Simulation summary

Ga3PdLa [No. 63]
functional: r²SCAN
volume: 19.7 Å³/atom